Simulation summary

Task: estimate the r2SCAN result for a selenium substitutional on tellurium in Nb3AsTe3 (space group P63/m, no. 176) (1 in 18).
Answer: density of states within about 0.4 eV of the Fermi level 0.411 states/eV per atom

Q: What does r2SCAN+rVV10 give for a nickel substitutional on cobalt in CoRhV6 (space group Pm-3, no. 200) (1 in 4)?
A: The density of states within about 0.4 eV of the Fermi level is 0.936 states/eV per atom.

Q: What does r2SCAN+SOC give for SnCu5 (space group R32, no. 155)?
A: The density of states within about 0.4 eV of the Fermi level is 0.280 states/eV per atom.

Q: What does BEEF-vdW give for a palladium substitutional on ruthenium (8-fold site) in Ru5WSi4 (space group P4/mmm, no. 123) (20% Pd) (remark: doubtful)?
A: The density of states within about 0.4 eV of the Fermi level is 0.390 states/eV per atom.